Calculated properties

Compound  Space group  Case  Functional  Remark  Static permittivity  experimental value
Cs1 S1 Te1 Y1  R3m  -  r²SCAN  -  12  -
Cl1 Cs1 F6  R-3  +1.6% biaxial strain in the (0001) plane, other dimensions held  GGA-PBEsol  -  10  -
Cs1 La1 Te2  R-3m  -  GGA-PBEsol  -  13  -
scheelite-type hafnium orthosilicate  -  -2.4% biaxial strain in the (110) plane  r²SCAN  -  14  unstrained HfSiO4 (amorphous): static permittivity = 11
B2 Ba3 O12 Sn3  P-62m  on the lattice of Ba3B2Ti3O12  r²SCAN  -  12  -
Ag1 I4 Sc1  I-4  at 3 GPa  r2SCAN+D3(BJ)-ATM  -  6  -
Na5PS  P4/mmm  -  GGA-PBEsol  doubtful  16  -
Ga1 Ir1 Sr1 Ti1  F-43m  -  GGA-PBEsol  doubtful  58  -
Sc3In2GaN6  P3m1  +2.25% shear strain between [1-100] and [0001]  GGA-PBEsol  doubtful  13  -
As2 Cd1 Mg1 O8 Sr1  R3  -  r2SCAN+D3(BJ)  -  21  -
I1 La1 Na2 O6  R-3  -2% biaxial strain in the (11-20) plane  GGA-PBEsol  -  15  -
ZrRhBi  F-43m  +2% biaxial strain in the (001) plane  r²SCAN  doubtful  25  -